Compound  Method  Interfacial energy σ [J/m²]
ReSi deposited on Ge(111)  DFT (r2SCAN)  1.21
Mo₃Si deposited on Ge(110)  DFT (r2SCAN)  1.58
Er₃Si₅ deposited on Si(001), with interfacial P  DFT (r2SCAN)  0.753
AuAl₂ deposited on InAlAs₂(001)  DFT (r2SCAN)  0.772
WGe₂ deposited on CdS(0001)  DFT (r2SCAN)  1.29
Os deposited on SiGe(001)  DFT (r2SCAN)  1.51
ZrSi on SiGe(001)  DFT (r2SCAN)  1.66
Hf deposited on InGaP₂(001)  DFT (r2SCAN)  -1.57
Ta₂Si deposited on Si(111)  DFT (r2SCAN)  1.48
Zn on Ge(110)  DFT (r2SCAN)  0.731
WGe₂ deposited on SiGe(001)  DFT (r2SCAN)  1.23
Ta deposited on ZnSe(110)  DFT (r2SCAN)  0.145
V deposited on SiGe(110)  DFT (r2SCAN)  0.303
NiSi on BP(001)  DFT (r2SCAN)  1.29
Pt deposited on InGaAs₂(110)  DFT (r2SCAN)  -0.556
PdSi deposited on CdSe(10-10)  DFT (r2SCAN)  0.739
ZrSi2 on Cd2SeTe(001)  DFT (r2SCAN)  -0.128
Pb deposited on CdZnTe₂(001)  DFT (r2SCAN)  0.282
ReSi deposited on SiGe(001)  DFT (r2SCAN)  1.21
Pt2Ge on In2AsP(001)  DFT (r2SCAN)  0.134
CoSi₂ deposited on Si(110), with interfacial S  DFT (r2SCAN)  1.01
WC on Ge(110)  DFT (r2SCAN)  2.57
NiSi₂ deposited on CdZnTe₂(001)  DFT (r2SCAN)  0.950
ScAs deposited on AlGaAs₂(001)  DFT (r2SCAN)  0.913